## amorphous HfO2 film surface with an areal OH density of 6.7/nm², reaction Ru(acac)3 → Ru(acac)2* + acac* (Ru(acac)3 = tris(acetylacetonato)ruthenium), surface cell area 2.39 nm², p = 10 Pa
transition-state theory on rev-vdW-DF2//r²SCAN+rVV10 results
remark: this method missed its lab check on sticking probabilities; a higher saddle may lie on the way; a lower path may exist; one patch of a glass that a learned potential made; the saddle covers only part of the step; with estimated vibrations
common logarithm of the forward reaction rate coefficient (per second, from the adsorbed state) at 250 °C: -5.4

## bare Ru(0001), reaction [C3H3N2]* + Ru(tmm)(CO)3 → [C3H3N2]Ru(tmm)(CO)2* + CO (Ru(tmm)(CO)3 = tricarbonyl(trimethylenemethane)ruthenium) at a full inhibitor layer of imidazole (bound by imidazole → C3H3N2* + ½ H2; 4.4 per nm²), 1.57 nm² cell, gas at 10 Pa
transition-state theory on optB88-vdW//r²SCAN+rVV10 results
remark: not checked against measurements; a spectator ligand has slipped on or left its metal; an unconfirmed saddle; the top may be a constrained point on the way into the layer; with estimated vibrations
common logarithm of the forward reaction rate coefficient (per second, from the adsorbed state) at 250 °C: -0.6